Computed values

compound, symmetry, system, theory, remark, result
Sc6As2S, C2/m, "(110) surface, 10.6 Å film", LDA, -, work function φ 3.54 eV
Au₂Ca₂PSb, P3m1, "Te-for-Sb substitution, 1 in 9", PBEsol, doubtful, density of states N(E) averaged over approximately EF ± 0.4 eV 0.292 states/eV per atom
AuCuF6, P21/c, -, LDA, doubtful: the gap is so narrow that the bands may be crossed or inverted, calculated smallest direct gap 0.362 eV
AgRhSr₄, -, "(010) surface slab, about 14 Å thick (on the ordered crystal's own axes)", BEEF-vdW, -, work function φ 2.79 eV